Simulation summary

LiGe (space group I41/a) / DFT (r2SCAN) (remark: metallic, and in good metals electrons carry most of the heat) / Pugh ratio (K/G): 1.61 / speed of longitudinal sound waves: 4.59 km s⁻¹ / shear-wave speed c_s: 2.68 km s⁻¹ / mean sound velocity v_m: 2.97 km s⁻¹ / Debye temperature θ_D: 344 K / minimum lattice thermal conductivity: 0.84 W/m-K
BaNiSn2 (space group Cmcm) / DFT (r2SCAN) (remark: metallic, and in good metals electrons carry most of the heat) / Pugh ratio (K/G): 1.81 / speed of longitudinal sound waves: 3.85 km s⁻¹ / shear-wave speed c_s: 2.17 km s⁻¹ / mean sound velocity v_m: 2.41 km s⁻¹ / Debye temperature θ_D: 242 K / minimum lattice thermal conductivity: 0.52 W/m-K
Ge5Te4Se (space group I4/mmm) / r2SCAN+rVV10 / Pugh ratio (K/G): 1.19 / speed of longitudinal sound waves: 4.28 km s⁻¹ / shear-wave speed c_s: 2.69 km s⁻¹ / mean sound velocity v_m: 2.96 km s⁻¹ / Debye temperature θ_D: 300 K / minimum lattice thermal conductivity: 0.62 W/m-K
Sc4Ni2ZnGa (space group R-3m) / DFT (r2SCAN) (remark: metallic, and in good metals electrons carry most of the heat) / Pugh ratio (K/G): 2.17 / speed of longitudinal sound waves: 5.54 km s⁻¹ / shear-wave speed c_s: 2.96 km s⁻¹ / mean sound velocity v_m: 3.31 km s⁻¹ / Debye temperature θ_D: 382 K / minimum lattice thermal conductivity: 0.96 W/m-K
Sr4PtZn3 (space group Pmm2) / DFT (r2SCAN) (remark: metallic, and in good metals electrons carry most of the heat) / Pugh ratio (K/G): 2.15 / speed of longitudinal sound waves: 3.12 km s⁻¹ / shear-wave speed c_s: 1.67 km s⁻¹ / mean sound velocity v_m: 1.86 km s⁻¹ / Debye temperature θ_D: 179 K / minimum lattice thermal conductivity: 0.37 W/m-K
Sc2PtIn8 (space group P4/mmm) / DFT (r2SCAN) (remark: metallic, and in good metals electrons carry most of the heat) / Pugh ratio (K/G): 2.97 / speed of longitudinal sound waves: 3.62 km s⁻¹ / shear-wave speed c_s: 1.75 km s⁻¹ / mean sound velocity v_m: 1.96 km s⁻¹ / Debye temperature θ_D: 207 K / minimum lattice thermal conductivity: 0.50 W/m-K
KAu4In6 (space group P-6m2) / DFT (r2SCAN) (remark: metallic, and in good metals electrons carry most of the heat) / Pugh ratio (K/G): 3.02 / speed of longitudinal sound waves: 3.09 km s⁻¹ / shear-wave speed c_s: 1.48 km s⁻¹ / mean sound velocity v_m: 1.67 km s⁻¹ / Debye temperature θ_D: 174 K / minimum lattice thermal conductivity: 0.41 W/m-K
MgZr5Sb3 (space group P63/mcm) / DFT (r2SCAN) (remark: metallic, and in good metals electrons carry most of the heat) / Pugh ratio (K/G): 1.78 / speed of longitudinal sound waves: 5.17 km s⁻¹ / shear-wave speed c_s: 2.93 km s⁻¹ / mean sound velocity v_m: 3.26 km s⁻¹ / Debye temperature θ_D: 348 K / minimum lattice thermal conductivity: 0.79 W/m-K
KNdGeS4 (space group P21) / r2SCAN+rVV10 / Pugh ratio (K/G): 1.68 / speed of longitudinal sound waves: 3.69 km s⁻¹ / shear-wave speed c_s: 2.13 km s⁻¹ / mean sound velocity v_m: 2.36 km s⁻¹ / Debye temperature θ_D: 238 K / minimum lattice thermal conductivity: 0.51 W/m-K
Ca2PtH4 (space group Pmmn) / DFT (r2SCAN) / Pugh ratio (K/G): 1.49 / speed of longitudinal sound waves: 4.37 km s⁻¹ / shear-wave speed c_s: 2.60 km s⁻¹ / mean sound velocity v_m: 2.88 km s⁻¹ / Debye temperature θ_D: 360 K / minimum lattice thermal conductivity: 0.94 W/m-K
MgCr2S4 (space group P-3m1) / r2SCAN+rVV10 / Pugh ratio (K/G): 1.48 / speed of longitudinal sound waves: 5.45 km s⁻¹ / shear-wave speed c_s: 3.25 km s⁻¹ / mean sound velocity v_m: 3.59 km s⁻¹ / Debye temperature θ_D: 413 K / minimum lattice thermal conductivity: 0.99 W/m-K
MgAl2TeO6 (space group C2/c) / DFT (r2SCAN) / Pugh ratio (K/G): 1.76 / speed of longitudinal sound waves: 6.65 km s⁻¹ / shear-wave speed c_s: 3.78 km s⁻¹ / mean sound velocity v_m: 4.20 km s⁻¹ / Debye temperature θ_D: 554 K / minimum lattice thermal conductivity: 1.5 W/m-K
La3RhC4 (space group C2/m) / DFT (r2SCAN) (remark: metallic, and in good metals electrons carry most of the heat) / Pugh ratio (K/G): 3.19 / speed of longitudinal sound waves: 4.58 km s⁻¹ / shear-wave speed c_s: 2.15 km s⁻¹ / mean sound velocity v_m: 2.42 km s⁻¹ / Debye temperature θ_D: 276 K / minimum lattice thermal conductivity: 0.72 W/m-K
C14H28CoN2O12 (space group P-1) / r2SCAN+U+rVV10 / Pugh ratio (K/G): 2.22 / speed of longitudinal sound waves: 4.65 km s⁻¹ / shear-wave speed c_s: 2.47 km s⁻¹ / mean sound velocity v_m: 2.76 km s⁻¹ / Debye temperature θ_D: 405 K / minimum lattice thermal conductivity: 1.3 W/m-K
LiPdCl4 (space group P-1) / r2SCAN+rVV10 / Pugh ratio (K/G): 1.81 / speed of longitudinal sound waves: 3.40 km s⁻¹ / shear-wave speed c_s: 1.92 km s⁻¹ / mean sound velocity v_m: 2.13 km s⁻¹ / Debye temperature θ_D: 231 K / minimum lattice thermal conductivity: 0.53 W/m-K
BaAu2BiSb (space group P21/m) / r2SCAN+rVV10 (remark: metallic, and in good metals electrons carry most of the heat) / Pugh ratio (K/G): 3.02 / speed of longitudinal sound waves: 3.05 km s⁻¹ / shear-wave speed c_s: 1.46 km s⁻¹ / mean sound velocity v_m: 1.64 km s⁻¹ / Debye temperature θ_D: 163 K / minimum lattice thermal conductivity: 0.37 W/m-K